Calculated properties

## ordered GeSe0.25S0.75 (P-1), ruthenium at the germanium position (Ru_Ge), atomically ordered alloy, substitution at the 2i Wyckoff site, 3 neighbouring S atoms, average site–S distance 2.44 Å
r²SCAN+rVV10 with HSE06 band edges results
remark: less sure for a partly filled d or f shell; a charge may not be stable
E(-1/0) - E_VBM: 1.01 eV
E_CBM - E(-1/0): 0.60 eV
E(-2/-1) - E_VBM: 1.20 eV
E_CBM - E(-2/-1): 0.41 eV

## pristine Ta(110), ordered monolayer of the alcohol C8H18O (R-OH → RO* + ½ H2, R = octyl), coverage 4.35 molecules nm⁻², 1 per surface cell
rev-vdW-DF2 results
remark: this kind of calculation missed its lab check
film thickness from the topmost atom of the uncoated substrate to the topmost atom of the monolayer, ignoring hydrogen: 9.7 Å

## SiH2Cl2* ⟶ SiHCl2* + H* on a 10.2 nm⁻² F-precovered, Si-terminated IrSi(011) surface (b < a < c), periodic surface cell of 1.57 square nanometres
r²SCAN+rVV10//rev-vdW-DF2 results
remark: the same calculation in rev-vdW-DF2 missed its lab check on clean surfaces' barriers; the layer has a lower arrangement that the search missed; the surface itself rearranges; counts from the reactant's rearranged layer; the search may have missed a lower arrangement of the layer; may include a further rebuilding of the surface
apparent activation barrier, referenced to the gas-phase reactant: 0.21 eV

## sapphire (alumina), zirconium-zirconium pair (Zr_Al–Zr_Al), charge +1, spin 1/2, about D3 symmetry, nucleus: O with 3 Al at 1.85 to 2.00 Å and 1 Zr at 2.02 Å, 2.02 Å from the atom with the most spin, mean of 6 alike
r²SCAN on HSE06 geometries results
remark: in a test radical the isotropic part was over 25% off the all-electron value
¹⁷O A_iso: -3.11 MHz
¹⁷O dipolar hyperfine coupling T (A∥ = a_iso + 2T): -2.02 MHz

## an extra Ag atom in amorphous Zn2SiO4, charge -1, Fermi level at mid-gap, mean over cells' lowest sites
DFT-r2SCAN results
remark: not checked against measurements; a learned potential made the glass
heat of solution relative to bulk Ag: 2.70 eV
E_sol vs. isolated Ag atom: -0.18 eV

## periclase (magnesium oxide), carbon at the oxygen position (C_O)
DFT-r2SCAN results
shortest C–O separation, defect charge +6: 1.40 Å
off-center distance of the C dopant, charge state +6: 1.76 Å

## reaction Rh(hfac)(CO)2* + O* → Rh(CO)2* + CF3C(O)2CHC(CF3)O* on Rh(211) precovered with 5.6 O per nm², 1.78 nm² cell, hfac: hexafluoroacetylacetonate
rev-vdW-DF2 results
remark: the barrier may be too low, as DFT didn't follow the whole path; DFT didn't follow the whole path
transition-state Rh–O bond length for the bond being broken: 2.16 Å
C-O bond length in the transition state (forming bond): 2.07 Å
magnitude of the TS imaginary frequency with the slab atoms held fixed: 194 cm^-1
net Bader charge of the adsorbate at the transition state: -1.28 e
zero-point energy correction to the forward activation energy: -0.05 eV

## 4H-SiC(0001) terminated by one H per top-layer Si atom, after adsorption of 12.2 H nm⁻², reaction 1/2 H2(g) → H(surface), in-plane supercell area: 0.98 nm2
rev-vdW-DF2//r²SCAN+rVV10 results
remark: r2SCAN+rVV10 missed its lab check on metals; a rebuilt layer, which a real surface needn't reach; on the hexagonally stacked one of this polytype's two terraces
mean ΔE_rxn from zero up to this coverage: 0.18 eV
mean energy of reaction for raising the coverage from 8.1 per nm² to this value: 0.22 eV